Calculated properties

Crystal & System & Method & Remark & Result \\
\hline
an isolated pair of neutral Ne and Zn atoms & lowest electronic state found, relative to the separate atoms & scalar-relativistic MP2 & not checked against measurements & interaction energy (2.8 Å apart) 0.088 eV; interaction energy (3 Å apart) 0.042 eV \\
isolated neutral Mg–Au diatomic system & zero of energy at infinitely separated atoms, lowest electronic state obtained & scalar-relativistic r2SCAN & not checked against measurements & interaction energy (0.25 Å apart) 8963.9 eV; interaction energy (0.3 Å apart) 5740.8 eV; interaction energy (0.35 Å apart) 3866.2 eV; interaction energy (0.4 Å apart) 2704.1 eV; interaction energy (0.45 Å apart) 1934.6 eV; interaction energy (0.5 Å apart) 1405.7 eV \\
isolated neutral Se–Rh diatomic system & zero of energy at infinitely separated atoms, lowest electronic state obtained & scalar-relativistic CCSD(T) & not checked against measurements & interaction energy (1.6 Å apart) 6.037 eV; interaction energy (1.8 Å apart) -0.374 eV; interaction energy (2 Å apart) -2.695 eV \\
isolated neutral Co–Zr diatomic system & zero of energy at infinitely separated atoms, lowest electronic state obtained & scalar-relativistic Hartree-Fock & not checked against measurements & interaction energy (0.25 Å apart) 10959.9 eV; interaction energy (0.3 Å apart) 7147.0 eV; interaction energy (0.35 Å apart) 4756.6 eV; interaction energy (0.4 Å apart) 3317.2 eV; interaction energy (0.45 Å apart) 2375.7 eV; interaction energy (0.5 Å apart) 1731.1 eV \\
isolated neutral F–Lu diatomic system & zero of energy at infinitely separated atoms, lowest electronic state obtained & scalar-relativistic CCSD(T) & not checked against measurements & interaction energy (1.1 Å apart) 30.78 eV; interaction energy (1.2 Å apart) 16.40 eV; interaction energy (1.3 Å apart) 7.017 eV; interaction energy (1.4 Å apart) 0.907 eV; interaction energy (1.5 Å apart) -2.971 eV; interaction energy (1.6 Å apart) -5.319 eV \\
isolated neutral Mg–Ti diatomic system & zero of energy at infinitely separated atoms, lowest electronic state obtained & scalar-relativistic PBE0 & not checked against measurements & interaction energy (1 Å apart) 67.76 eV; interaction energy (1.1 Å apart) 44.57 eV; interaction energy (1.2 Å apart) 29.59 eV; interaction energy (1.3 Å apart) 20.10 eV; interaction energy (1.4 Å apart) 14.09 eV; interaction energy (1.5 Å apart) 10.18 eV \\
isolated neutral Ar–Mn diatomic system & zero of energy at infinitely separated atoms, lowest electronic state obtained & scalar-relativistic PBE0 & not checked against measurements & interaction energy (0.2 Å apart) 8611.8 eV; interaction energy (0.25 Å apart) 5416.7 eV; interaction energy (0.3 Å apart) 3548.9 eV; interaction energy (0.35 Å apart) 2404.4 eV; interaction energy (0.4 Å apart) 1672.7 eV; interaction energy (0.45 Å apart) 1201.4 eV \\
isolated neutral Lu–Tl diatomic system & zero of energy at infinitely separated atoms, lowest electronic state obtained & scalar-relativistic ωB97M-V & not checked against measurements; lacks spin-orbit coupling, which matters here & interaction energy (2 Å apart) 5.212 eV; interaction energy (2.2 Å apart) 1.646 eV; interaction energy (2.4 Å apart) -0.094 eV; interaction energy (2.6 Å apart) -0.871 eV \\
an isolated pair of neutral Zr and Pt atoms & lowest electronic state found, relative to the separate atoms & scalar-relativistic LDA & not checked against measurements & interaction energy (0.8 Å apart) 654.1 eV; interaction energy (0.9 Å apart) 389.5 eV; interaction energy (1 Å apart) 234.1 eV \\
isolated neutral C–La diatomic system & zero of energy at infinitely separated atoms, lowest electronic state obtained & scalar-relativistic MP2 & not checked against measurements & interaction energy (0.5 Å apart) 690.5 eV; interaction energy (0.6 Å apart) 393.5 eV; interaction energy (0.7 Å apart) 238.0 eV; interaction energy (0.8 Å apart) 149.5 eV; interaction energy (0.9 Å apart) 93.66 eV; interaction energy (1 Å apart) 57.11 eV \\
isolated neutral Xe–Pt diatomic system & zero of energy at infinitely separated atoms, lowest electronic state obtained & scalar-relativistic PBE0 & not checked against measurements & interaction energy (0.4 Å apart) 8899.9 eV; interaction energy (0.45 Å apart) 6211.2 eV; interaction energy (0.5 Å apart) 4492.1 eV; interaction energy (0.6 Å apart) 2511.9 eV; interaction energy (0.7 Å apart) 1454.0 eV; interaction energy (0.8 Å apart) 872.4 eV \\
pair of neutral S atoms in vacuum & zero of energy at infinitely separated atoms, lowest electronic state obtained & scalar-relativistic PBE0 & not checked against measurements & interaction energy (1.6 Å apart) -2.440 eV; interaction energy (1.8 Å apart) -4.492 eV \\
isolated neutral Cu–Nb diatomic system & zero of energy at infinitely separated atoms, lowest electronic state obtained & scalar-relativistic r2SCAN & not checked against measurements & interaction energy (2.2 Å apart) -1.712 eV \\
an isolated pair of neutral Na and P atoms & lowest electronic state found, relative to the separate atoms & scalar-relativistic CCSD(T) & not checked against measurements & interaction energy (0.35 Å apart) 1089.9 eV; interaction energy (0.4 Å apart) 795.1 eV; interaction energy (0.45 Å apart) 605.3 eV; interaction energy (0.5 Å apart) 476.9 eV; interaction energy (0.6 Å apart) 278.8 eV; interaction energy (0.7 Å apart) 161.0 eV \\
isolated neutral Ti–Fe diatomic system & zero of energy at infinitely separated atoms, lowest electronic state obtained & scalar-relativistic Hartree-Fock & not checked against measurements & interaction energy (0.5 Å apart) 1053.2 eV; interaction energy (0.6 Å apart) 535.8 eV; interaction energy (0.7 Å apart) 283.9 eV; interaction energy (0.8 Å apart) 159.7 eV; interaction energy (0.9 Å apart) 94.85 eV; interaction energy (1 Å apart) 58.39 eV \\
isolated neutral Kr–Re diatomic system & zero of energy at infinitely separated atoms, lowest electronic state obtained & scalar-relativistic Hartree-Fock & not checked against measurements; lacks spin-orbit coupling, which matters here & interaction energy (1.1 Å apart) 151.3 eV; interaction energy (1.2 Å apart) 100.5 eV; interaction energy (1.3 Å apart) 67.85 eV; interaction energy (1.4 Å apart) 46.47 eV; interaction energy (1.5 Å apart) 32.36 eV; interaction energy (1.6 Å apart) 22.93 eV \\
an isolated pair of neutral Ga and As atoms & lowest electronic state found, relative to the separate atoms & scalar-relativistic ωB97M-V & not checked against measurements & interaction energy (1.2 Å apart) 40.37 eV; interaction energy (1.3 Å apart) 25.45 eV; interaction energy (1.4 Å apart) 15.82 eV; interaction energy (1.5 Å apart) 9.505 eV; interaction energy (1.6 Å apart) 5.376 eV; interaction energy (1.8 Å apart) 1.046 eV \\
pair of neutral N atoms in vacuum & zero of energy at infinitely separated atoms, lowest electronic state obtained & scalar-relativistic PBE0 & not checked against measurements & interaction energy (0.05 Å apart) 10183.0 eV; interaction energy (0.07 Å apart) 6525.8 eV; interaction energy (0.1 Å apart) 3923.2 eV; interaction energy (0.125 Å apart) 2769.4 eV; interaction energy (0.15 Å apart) 2035.3 eV; interaction energy (0.2 Å apart) 1193.3 eV \\
isolated neutral Br–Te diatomic system & zero of energy at infinitely separated atoms, lowest electronic state obtained & scalar-relativistic LDA & not checked against measurements & interaction energy (0.7 Å apart) 902.0 eV; interaction energy (0.8 Å apart) 547.4 eV; interaction energy (0.9 Å apart) 337.9 eV; interaction energy (1 Å apart) 215.8 eV; interaction energy (1.1 Å apart) 141.9 eV; interaction energy (1.2 Å apart) 94.86 eV \\
isolated neutral B–Lu diatomic system & zero of energy at infinitely separated atoms, lowest electronic state obtained & scalar-relativistic ωB97M-V & not checked against measurements & interaction energy (0.45 Å apart) 762.4 eV; interaction energy (0.5 Å apart) 553.8 eV; interaction energy (0.6 Å apart) 310.6 eV; interaction energy (0.7 Å apart) 183.0 eV; interaction energy (0.8 Å apart) 109.1 eV; interaction energy (0.9 Å apart) 65.05 eV \\
isolated neutral He–N diatomic system & zero of energy at infinitely separated atoms, lowest electronic state obtained & scalar-relativistic r2SCAN & not checked against measurements & interaction energy (0.05 Å apart) 3041.4 eV; interaction energy (0.07 Å apart) 1969.4 eV; interaction energy (0.1 Å apart) 1208.3 eV; interaction energy (0.125 Å apart) 873.9 eV; interaction energy (0.15 Å apart) 660.5 eV; interaction energy (0.2 Å apart) 406.6 eV \\
isolated neutral B–Cd diatomic system & zero of energy at infinitely separated atoms, lowest electronic state obtained & scalar-relativistic r2SCAN & not checked against measurements & interaction energy (0.4 Å apart) 947.8 eV; interaction energy (0.45 Å apart) 696.5 eV; interaction energy (0.5 Å apart) 525.9 eV; interaction energy (0.6 Å apart) 307.5 eV; interaction energy (0.7 Å apart) 178.6 eV; interaction energy (0.8 Å apart) 106.1 eV \\
isolated neutral B–Co diatomic system & zero of energy at infinitely separated atoms, lowest electronic state obtained & scalar-relativistic r2SCAN & not checked against measurements & interaction energy (0.1 Å apart) 9642.6 eV; interaction energy (0.125 Å apart) 6727.1 eV; interaction energy (0.15 Å apart) 4908.0 eV; interaction energy (0.2 Å apart) 2814.8 eV; interaction energy (0.25 Å apart) 1728.1 eV; interaction energy (0.3 Å apart) 1124.3 eV \\
an isolated pair of neutral N and Pt atoms & lowest electronic state found, relative to the separate atoms & scalar-relativistic Hartree-Fock & not checked against measurements & interaction energy (0.2 Å apart) 8551.2 eV; interaction energy (0.25 Å apart) 5272.2 eV; interaction energy (0.3 Å apart) 3437.8 eV; interaction energy (0.35 Å apart) 2304.8 eV; interaction energy (0.4 Å apart) 1596.2 eV; interaction energy (0.45 Å apart) 1140.6 eV \\
an isolated pair of neutral Ca and Y atoms & lowest electronic state found, relative to the separate atoms & scalar-relativistic ωB97M-V & not checked against measurements & interaction energy (1.2 Å apart) 63.87 eV; interaction energy (1.3 Å apart) 44.31 eV; interaction energy (1.4 Å apart) 30.95 eV; interaction energy (1.5 Å apart) 21.75 eV; interaction energy (1.6 Å apart) 15.35 eV; interaction energy (1.8 Å apart) 7.859 eV \\
an isolated pair of neutral K and Kr atoms & lowest electronic state found, relative to the separate atoms & scalar-relativistic PBE0 & not checked against measurements & interaction energy (2 Å apart) 5.569 eV; interaction energy (2.2 Å apart) 2.873 eV; interaction energy (2.4 Å apart) 1.472 eV; interaction energy (2.6 Å apart) 0.759 eV; interaction energy (2.8 Å apart) 0.400 eV; interaction energy (3 Å apart) 0.220 eV \\
isolated neutral Cu–Kr diatomic system & zero of energy at infinitely separated atoms, lowest electronic state obtained & scalar-relativistic CCSD(T) & not checked against measurements & interaction energy (2.4 Å apart) 0.294 eV; interaction energy (2.6 Å apart) 0.165 eV \\
isolated neutral O–La diatomic system & zero of energy at infinitely separated atoms, lowest electronic state obtained & scalar-relativistic Hartree-Fock & not checked against measurements & interaction energy (0.2 Å apart) 8139.8 eV; interaction energy (0.25 Å apart) 5003.8 eV; interaction energy (0.3 Å apart) 3307.3 eV; interaction energy (0.4 Å apart) 1640.8 eV; interaction energy (0.45 Å apart) 1185.1 eV; interaction energy (0.5 Å apart) 870.7 eV \\
pair of neutral Sb atoms in vacuum & zero of energy at infinitely separated atoms, lowest electronic state obtained & scalar-relativistic Hartree-Fock & not checked against measurements & interaction energy (0.8 Å apart) 762.1 eV; interaction energy (0.9 Å apart) 489.0 eV; interaction energy (1 Å apart) 310.8 eV; interaction energy (1.1 Å apart) 199.1 eV; interaction energy (1.2 Å apart) 129.7 eV; interaction energy (1.3 Å apart) 85.98 eV \\
isolated neutral Ni–Au diatomic system & zero of energy at infinitely separated atoms, lowest electronic state obtained & scalar-relativistic ωB97M-V & not checked against measurements & interaction energy (0.35 Å apart) 7799.2 eV; interaction energy (0.4 Å apart) 5296.1 eV; interaction energy (0.45 Å apart) 3726.0 eV; interaction energy (0.5 Å apart) 2684.8 eV; interaction energy (0.6 Å apart) 1422.9 eV; interaction energy (0.7 Å apart) 776.9 eV \\
an isolated pair of neutral N and Ag atoms & lowest electronic state found, relative to the separate atoms & scalar-relativistic Hartree-Fock & not checked against measurements & interaction energy (0.45 Å apart) 919.2 eV; interaction energy (0.5 Å apart) 683.1 eV; interaction energy (0.6 Å apart) 375.1 eV; interaction energy (0.7 Å apart) 209.8 eV; interaction energy (0.8 Å apart) 122.5 eV; interaction energy (0.9 Å apart) 74.80 eV \\
an isolated pair of neutral Ta and Pt atoms & lowest electronic state found, relative to the separate atoms & scalar-relativistic Hartree-Fock & not checked against measurements; lacks spin-orbit coupling, which matters here & interaction energy (1.1 Å apart) 178.3 eV; interaction energy (1.2 Å apart) 110.0 eV; interaction energy (1.3 Å apart) 67.91 eV; interaction energy (1.4 Å apart) 41.83 eV; interaction energy (1.5 Å apart) 25.32 eV; interaction energy (1.6 Å apart) 14.99 eV \\